DFT results

HSE06 gives Ge1 La2 Ru2 Si1 (P4mm, no. 99) (remark: without LO-TO splitting) a top zone-centre optical mode of 347 1/cm.
r2SCAN+D3(BJ)-ATM predicts that Al3 In1 Sb4 (Pmm2, no. 25) (remark: without LO-TO splitting) has a top zone-centre optical mode of 335 1/cm.
r2SCAN predicts that cubic perovskite CsMgCl$_{3}$ (remark: without LO-TO splitting) has a top zone-centre optical mode of 232 1/cm.
HSE06+D3(BJ) predicts that As2Se3 (C2/m) (-1.5% uniaxial strain along [010]) (remark: without LO-TO splitting) has a top zone-centre optical mode of 267 1/cm.
PBEsol gives As1 K1 Li1 Rb1 (P2$_{1}$/m, no. 11) (remark: without LO-TO splitting) a top zone-centre optical mode of 476 1/cm.
SevenNet-0 (machine-learned potential) gives As1 Br2 Ca3 I1 (P4/mmm, no. 123) (remark: without LO-TO splitting) a top zone-centre optical mode of 193 1/cm.
PBEsol predicts that N2 Se1 Th2 (P$\bar{3}$m1, no. 164) (+2% uniaxial strain parallel to [1$\bar{1}$00]) (remark: without LO-TO splitting) has a top zone-centre optical mode of 488 1/cm.
PBEsol gives Cr1 Rh2 (Immm, no. 71) (remark: not the ground state; doubtful; without LO-TO splitting) a top zone-centre optical mode of 240 1/cm.
MACE-MPA-0 (machine-learned potential) predicts that Ir3 Ni1 (Pm$\bar{3}$m, no. 221) (remark: without LO-TO splitting) has a top zone-centre optical mode of 189 1/cm.
MACE-MPA-0 (machine-learned potential) predicts that As2 K3 Na2 Rb1 (P3m1, no. 156) (remark: without LO-TO splitting) has a top zone-centre optical mode of 149 1/cm.
PBEsol+SOC gives Cl6 I1 Na1 (R$\bar{3}$, no. 148) (remark: without LO-TO splitting) a top zone-centre optical mode of 280 1/cm.
PBEsol predicts that C1 Ge1 Si6 Sn4 (C2, no. 5) ((001) biaxial strain, ε = +1.2%) (remark: without LO-TO splitting) has a top zone-centre optical mode of 570 1/cm.
r2SCAN predicts that Eu2 Ge1 Mg2 Si1 (Pmc2$_{1}$, no. 26) (remark: without LO-TO splitting) has a top zone-centre optical mode of 280 1/cm.
r2SCAN predicts that Br2 Cs1 In1 (R$\bar{3}$m, no. 166) (+2.25% (0001) biaxial strain, out-of-plane dimension fixed) (remark: without LO-TO splitting) has a top zone-centre optical mode of 81 1/cm.
r2SCAN predicts that ScAsSe3 (P21/m) (remark: without LO-TO splitting) has a top zone-centre optical mode of 282 1/cm.
PBEsol predicts that Al1 Ge1 P1 (R3m, no. 160) (remark: without LO-TO splitting) has a top zone-centre optical mode of 430 1/cm.